Calculated properties

In8GeSiO16 in #2, at 2 GPa
functional: PBEsol
cell volume per atom: 12.8 Å^3/atom

TaNb2Ru9 in #65, biaxially strained by +0.8% in the (100) plane
functional: PET-OMat-S (machine-learned potential)
cell volume per atom: 15.0 Å^3/atom

TaMo5N6 in #12
functional: LDA
formation energy from the elements: -0.95 eV atom⁻¹

Al5InAs3P3 in #1
functional: PBE+D3(BJ)
calculated lowest direct bandgap: 1.621 eV

Bi2Sr2CaCu2O8 in #139
functional: PBE+D3(BJ)
lattice constant a: 3.724 Å
lattice parameter c: 30.97 Å
calculated density: 6.869 g cm⁻³
average distance from each atom to its closest neighbor: 2.154 Å
lab value: a = 3.8, c = 30.8 Å, density 6.4 g/cm³ (2212)

Na2CaSnO4 in #12, biaxially strained by -0.8% in the (010) plane
functional: PBEsol
lattice constant a: 11.04 Å
lattice parameter b: 3.268 Å
lattice parameter c: 5.679 Å
calculated density: 4.426 g cm⁻³
average distance from each atom to its closest neighbor: 2.192 Å
shortest O–neighbor distance in the first coordination shell: 2.064 Å

ZrTa5C6 in C2/m
functional: PW91
cell volume per atom: 11.5 Å^3/atom

ordered In0.5Ga0.5Sb in #156, biaxially strained by +1% in the (0001) plane
functional: SevenNet-0 (machine-learned potential)
lowest ω_opt(Γ) (< 0 if imaginary): 41.78 1/cm

V2GeO in #65, at 16 GPa
functional: PBEsol
average DOS within approximately ±0.2 eV of the Fermi level: 0.547 states/eV per atom

Sc2BaSnO6 in #146
functional: MACE-MPA-0 (machine-learned potential)
elastic stiffness c44: 45.54 GPa
VRH Poisson's ratio: 0.299
longitudinal wave speed c_L in a polycrystal: 6.187 km s⁻¹
polycrystalline transverse sound velocity: 3.313 km s⁻¹
θ_D from elastic constants: 457.8 K

In2GaPAs2 in #44, biaxially strained by +1.5% in the (100) plane
functional: PBE
lowest ω_opt(Γ) (< 0 if imaginary): 51.62 1/cm

WRe in #65
functional: PBEsol
lowest ω_opt(Γ) (< 0 if imaginary): 99.20 1/cm

ScCu3Se3 in R-3, at 10 GPa
functional: HSEsol
calculated bandgap: 1.49 eV

MgY2Te4 in P-6m2
functional: PBE
cell volume per atom: 40.8 Å^3/atom

NaYF4 in #166, at 2.5 GPa
functional: PBE0@PBE
calculated lowest direct bandgap: 10.19 eV

MoS2, isolated sheet, in-plane uniaxial ε = +1.6%, ⊥ shortest lattice translation
functional: REBO (force field)
remark: without LO-TO splitting
highest optical phonon frequency at Γ: 501 1/cm